Calculated properties

HSE06 gives the Cu_Hf defect in ordered Hf0.5Zr0.5O2 (Pc) (atomically ordered alloy, global-minimum geometry for each charge state q) (remark: the supercell may bias an open shell's anisotropy; not checked against measurements) a thermodynamic transition level ε(-1/-2) relative to the valence band maximum at a hydrostatic volumetric strain of -1.5% of 1.480 eV, a thermodynamic transition level ε(-1/-2) relative to the valence band maximum at a hydrostatic volumetric strain of +1.5% of 1.371 eV, a (-1/-2) charge transition level above the VBM at -2% biaxial strain in the (001) plane of 1.445 eV, a (-1/-2) charge transition level above the VBM at +2% biaxial strain in the (001) plane of 1.404 eV, an ε(-1/-2) − E_VBM under [100] uniaxial stress at -1% strain of 1.409 eV and an ε(-1/-2) − E_VBM under [100] uniaxial stress at +1% strain of 1.440 eV. HSE06 gives Rh on Al's site in α-Al2O3 (R-3c) (in its lowest form at each charge) (remark: the supercell may bias an open shell's anisotropy; not checked against measurements) a thermodynamic transition level ε(+1/0) relative to the valence band maximum at a hydrostatic volumetric strain of -1.5% of 1.606 eV, a thermodynamic transition level ε(+1/0) relative to the valence band maximum at a hydrostatic volumetric strain of +1.5% of 1.601 eV, a (+1/0) charge transition level above the VBM at -2% biaxial strain in the (001) plane of 1.548 eV, a (+1/0) charge transition level above the VBM at +2% biaxial strain in the (001) plane of 1.437 eV, a Fermi level above EV at which the stable charge state changes between +1 and 0, for the lowest-energy defect orientation at -1% strain under uniaxial stress along [100] of 1.598 eV and a Fermi level above EV at which the stable charge state changes between +1 and 0, for the lowest-energy defect orientation at +1% strain under uniaxial stress along [100] of 1.582 eV. HSE06 gives the N_i defect in wurtzite gallium(III) nitride (P6_3mc) (lowest-energy configuration for each charge state) (remark: not checked against measurements) a thermodynamic transition level ε(+1/0) relative to the valence band maximum at a hydrostatic volumetric strain of -1.5% of 1.961 eV, a thermodynamic transition level ε(+1/0) relative to the valence band maximum at a hydrostatic volumetric strain of +1.5% of 1.992 eV, a (+1/0) charge transition level above the VBM at -2% biaxial strain in the (001) plane of 1.953 eV, a (+1/0) charge transition level above the VBM at +2% biaxial strain in the (001) plane of 1.831 eV, a Fermi level above EV at which the stable charge state changes between +1 and 0, for the lowest-energy defect orientation at -1% strain under uniaxial stress along [100] of 1.920 eV and a Fermi level above EV at which the stable charge state changes between +1 and 0, for the lowest-energy defect orientation at +1% strain under uniaxial stress along [100] of 1.924 eV. HSE06 predicts that a vacancy of La next to a vacancy of O in hexagonal La2O3 (P-3m1) (in its lowest form at each charge) (remark: the pair may not be bound; the supercell may bias an open shell's anisotropy; its two charges lie on unlike sites or axes; not checked against measurements) has a thermodynamic transition level ε(-2/-3) relative to the valence band maximum at a hydrostatic volumetric strain of -1.5% of 5.089 eV, a thermodynamic transition level ε(-2/-3) relative to the valence band maximum at a hydrostatic volumetric strain of +1.5% of 4.883 eV, a (-2/-3) charge transition level above the VBM at -2% biaxial strain in the (001) plane of 5.178 eV, a (-2/-3) charge transition level above the VBM at +2% biaxial strain in the (001) plane of 4.702 eV, a Fermi level above EV at which the stable charge state changes between -2 and -3, for the lowest-energy defect orientation at -1% strain under uniaxial stress along [100] of 4.965 eV and a Fermi level above EV at which the stable charge state changes between -2 and -3, for the lowest-energy defect orientation at +1% strain under uniaxial stress along [100] of 4.927 eV. HSE06 predicts that the Sb_Ga defect in β-gallia (C2/m) (lowest-energy configuration for each charge state) (remark: not checked against measurements) has a thermodynamic transition level ε(+2/0) relative to the valence band maximum at a hydrostatic volumetric strain of -1.5% of 3.611 eV, a thermodynamic transition level ε(+2/0) relative to the valence band maximum at a hydrostatic volumetric strain of +1.5% of 3.449 eV, a (+2/0) charge transition level above the VBM at -2% biaxial strain in the (001) plane of 3.704 eV, a (+2/0) charge transition level above the VBM at +2% biaxial strain in the (001) plane of 3.250 eV, an ε(+2/0) − E_VBM under [100] uniaxial stress at -1% strain of 3.560 eV and an ε(+2/0) − E_VBM under [100] uniaxial stress at +1% strain of 3.496 eV. HSE06 predicts that P on Al's site in wurtzite AlN (P63mc) (in its lowest form at each charge) (remark: not checked against measurements) has a thermodynamic transition level ε(0/-2) relative to the valence band maximum at a hydrostatic volumetric strain of -1.5% of 4.790 eV, a thermodynamic transition level ε(0/-2) relative to the valence band maximum at a hydrostatic volumetric strain of +1.5% of 4.636 eV, a (0/-2) charge transition level above the VBM at -2% biaxial strain in the (001) plane of 5.069 eV, a (0/-2) charge transition level above the VBM at +2% biaxial strain in the (001) plane of 4.309 eV, a Fermi level above EV at which the stable charge state changes between 0 and -2, for the lowest-energy defect orientation at -1% strain under uniaxial stress along [100] of 4.750 eV and a Fermi level above EV at which the stable charge state changes between 0 and -2, for the lowest-energy defect orientation at +1% strain under uniaxial stress along [100] of 4.624 eV. HSE06 predicts that the B_i defect in m-hafnium dioxide (lowest-energy configuration for each charge state) (remark: not checked against measurements) has a thermodynamic transition level ε(+3/+1) relative to the valence band maximum at a hydrostatic volumetric strain of -1.5% of 3.892 eV, a thermodynamic transition level ε(+3/+1) relative to the valence band maximum at a hydrostatic volumetric strain of +1.5% of 3.940 eV, a (+3/+1) charge transition level above the VBM at -2% biaxial strain in the (001) plane of 4.078 eV, a (+3/+1) charge transition level above the VBM at +2% biaxial strain in the (001) plane of 3.809 eV, an ε(+3/+1) − E_VBM under [100] uniaxial stress at -1% strain of 3.975 eV and an ε(+3/+1) − E_VBM under [100] uniaxial stress at +1% strain of 3.843 eV. HSE06 gives the Zn_Cu defect in cuprite dicopper oxide (lowest-energy configuration for each charge state) (remark: the supercell may bias an open shell's anisotropy; a charge isn't stable at this strain; not checked against measurements) a thermodynamic transition level ε(0/-1) relative to the valence band maximum at a hydrostatic volumetric strain of -1.5% of 2.011 eV, a thermodynamic transition level ε(0/-1) relative to the valence band maximum at a hydrostatic volumetric strain of +1.5% of 1.988 eV, a charge transition level ε(0/-1) relative to the VBM at -2% biaxial strain in the (001) plane, most favorable defect orientation of 1.937 eV, a charge transition level ε(0/-1) relative to the VBM at +2% biaxial strain in the (001) plane, most favorable defect orientation of 1.877 eV, a Fermi level above EV at which the stable charge state changes between 0 and -1, for the lowest-energy defect orientation at -1% strain under uniaxial stress along [110] of 1.982 eV and a Fermi level above EV at which the stable charge state changes between 0 and -1, for the lowest-energy defect orientation at +1% strain under uniaxial stress along [110] of 1.977 eV. HSE06 gives the N_O defect in bixbyite indium sesquioxide (lowest-energy configuration for each charge state) (remark: the supercell may bias an open shell's anisotropy; not checked against measurements) a thermodynamic transition level ε(+2/0) relative to the valence band maximum at a hydrostatic volumetric strain of -1.5% of 1.463 eV, a thermodynamic transition level ε(+2/0) relative to the valence band maximum at a hydrostatic volumetric strain of +1.5% of 1.534 eV, a charge transition level ε(+2/0) relative to the VBM at +2% biaxial strain in the (001) plane, most favorable defect orientation of 1.544 eV, a Fermi level above EV at which the stable charge state changes between +2 and 0, for the lowest-energy defect orientation at -1% strain under uniaxial stress along [110] of 1.510 eV and a Fermi level above EV at which the stable charge state changes between +2 and 0, for the lowest-energy defect orientation at +1% strain under uniaxial stress along [110] of 1.505 eV. HSE06 predicts that the Hf_In–V_In pair in IGZO (InGaZnO4) (P2/m) (cation-ordered cell, minimum-energy defect configuration for every charge state) (remark: the supercell may bias an open shell's anisotropy; not checked against measurements) has a thermodynamic transition level ε(-1/-2) relative to the valence band maximum at a hydrostatic volumetric strain of -1.5% of 1.258 eV, a thermodynamic transition level ε(-1/-2) relative to the valence band maximum at a hydrostatic volumetric strain of +1.5% of 1.293 eV, a (-1/-2) charge transition level above the VBM at -2% biaxial strain in the (001) plane of 1.331 eV, a (-1/-2) charge transition level above the VBM at +2% biaxial strain in the (001) plane of 1.207 eV, an ε(-1/-2) − E_VBM under [100] uniaxial stress at -1% strain of 1.289 eV and an ε(-1/-2) − E_VBM under [100] uniaxial stress at +1% strain of 1.260 eV. HSE06 gives the Mg_Sn defect in cassiterite (stannic oxide) (lowest-energy configuration for each charge state) (remark: the supercell may bias an open shell's anisotropy; not checked against measurements) a thermodynamic transition level ε(-1/-2) relative to the valence band maximum at a hydrostatic volumetric strain of -1.5% of 1.205 eV, a thermodynamic transition level ε(-1/-2) relative to the valence band maximum at a hydrostatic volumetric strain of +1.5% of 1.203 eV, a (-1/-2) charge transition level above the VBM at -2% biaxial strain in the (001) plane of 1.200 eV, a (-1/-2) charge transition level above the VBM at +2% biaxial strain in the (001) plane of 1.215 eV, an ε(-1/-2) − E_VBM under [100] uniaxial stress at -1% strain of 1.207 eV and an ε(-1/-2) − E_VBM under [100] uniaxial stress at +1% strain of 1.207 eV. HSE06 gives the Ge_Hf defect in hafnium orthosilicate (HfSiO4) (I4_1/amd) (lowest-energy configuration for each charge state) (remark: the supercell may bias an open shell's anisotropy; not checked against measurements) a thermodynamic transition level ε(+1/0) relative to the valence band maximum at a hydrostatic volumetric strain of -1.5% of 0.492 eV, a thermodynamic transition level ε(+1/0) relative to the valence band maximum at a hydrostatic volumetric strain of +1.5% of 0.547 eV, a (+1/0) charge transition level above the VBM at -2% biaxial strain in the (001) plane of 0.489 eV, a (+1/0) charge transition level above the VBM at +2% biaxial strain in the (001) plane of 0.535 eV, a Fermi level above EV at which the stable charge state changes between +1 and 0, for the lowest-energy defect orientation at -1% strain under uniaxial stress along [100] of 0.518 eV and a Fermi level above EV at which the stable charge state changes between +1 and 0, for the lowest-energy defect orientation at +1% strain under uniaxial stress along [100] of 0.533 eV. HSE06 gives the Ru_Si defect in zinc-blende Si0.5Ge0.5 (atomically ordered alloy, global-minimum geometry for each charge state q) (remark: the same atoms are lower as another defect; a charge isn't stable at this strain; not checked against measurements) a thermodynamic transition level ε(0/-1) relative to the valence band maximum at a hydrostatic volumetric strain of -1.5% of 1.077 eV, a charge transition level ε(0/-1) relative to the VBM at -2% biaxial strain in the (001) plane, most favorable defect orientation of 0.882 eV and a charge transition level ε(0/-1) relative to the VBM at +2% biaxial strain in the (001) plane, most favorable defect orientation of 0.812 eV. HSE06 predicts that the B_Mg–F_O pair in B1 magnesia (lowest-energy configuration for each charge state) (remark: the supercell may bias an open shell's anisotropy; not checked against measurements) has a thermodynamic transition level ε(+1/0) relative to the valence band maximum at a hydrostatic volumetric strain of -1.5% of 5.662 eV, a thermodynamic transition level ε(+1/0) relative to the valence band maximum at a hydrostatic volumetric strain of +1.5% of 5.435 eV, a charge transition level ε(+1/0) relative to the VBM at -2% biaxial strain in the (001) plane, most favorable defect orientation of 5.490 eV, a charge transition level ε(+1/0) relative to the VBM at +2% biaxial strain in the (001) plane, most favorable defect orientation of 5.250 eV, a Fermi level above EV at which the stable charge state changes between +1 and 0, for the lowest-energy defect orientation at -1% strain under uniaxial stress along [110] of 5.459 eV and a Fermi level above EV at which the stable charge state changes between +1 and 0, for the lowest-energy defect orientation at +1% strain under uniaxial stress along [110] of 5.438 eV. HSE06 predicts that the H_i–H_i pair in β-silicon nitride (lowest-energy configuration for each charge state) (remark: the pair may not be bound; not checked against measurements) has a thermodynamic transition level ε(0/-2) relative to the valence band maximum at a hydrostatic volumetric strain of -1.5% of 5.118 eV, a thermodynamic transition level ε(0/-2) relative to the valence band maximum at a hydrostatic volumetric strain of +1.5% of 4.953 eV, a (0/-2) charge transition level above the VBM at -2% biaxial strain in the (001) plane of 5.242 eV, a (0/-2) charge transition level above the VBM at +2% biaxial strain in the (001) plane of 4.786 eV, a Fermi level above EV at which the stable charge state changes between 0 and -2, for the lowest-energy defect orientation at -1% strain under uniaxial stress along [100] of 5.045 eV and a Fermi level above EV at which the stable charge state changes between 0 and -2, for the lowest-energy defect orientation at +1% strain under uniaxial stress along [100] of 4.988 eV. HSE06 predicts that the V_As defect in zinc-blende gallium(III) arsenide (F-43m) (lowest-energy configuration for each charge state) has a thermodynamic transition level ε(+3/+1) relative to the valence band maximum at a hydrostatic volumetric strain of -1.5% of 0.006 eV, a thermodynamic transition level ε(+3/+1) relative to the valence band maximum at a hydrostatic volumetric strain of +1.5% of 0.227 eV, a charge transition level ε(+3/+1) relative to the VBM at +2% biaxial strain in the (001) plane, most favorable defect orientation of 0.124 eV and a Fermi level above EV at which the stable charge state changes between +3 and +1, for the lowest-energy defect orientation at +1% strain under uniaxial stress along [110] of 0.112 eV.